First-principles data

Task: estimate the LAK on r2SCAN geometries result for an H atom (neighbours Zn at 1.69 Å (which has 2 O), In at 1.84 Å (5 O); nearest O at 2.84 and 2.90 Å) at an O vacancy holding one H (charge -1; as H on metal; the missing O was bonded to 2 In and 1 Zn; nearest metals Zn at 1.8 Å, In at 2.3 Å, In at 2.3 Å, Ga at 3.2 Å and Ga at 3.7 Å) in low-density non-crystalline InGaZnO4 (mass density 4.75 g/cm³) (remark: such values missed their lab check, which had only other elements; a learned potential made the glass; metals trap two of the electrons, and in HSE06 such forms are almost never as stable as charge +1).
Answer: ²H quadrupole coupling constant C_Q 0.077 MHz and electric-field-gradient (EFG) asymmetry η 0.15